DFT results

Li3NbO4 (I4/mmm), under an applied pressure of 6 GPa; PBEsol (remark: without LO-TO splitting); highest zone-center phonon frequency: 700 cm⁻¹
Mg2In (Immm); PBEsol+D3(BJ) (remark: doubtful: it includes the strain energy of another functional's geometry); formation energy: -0.1 eV per atom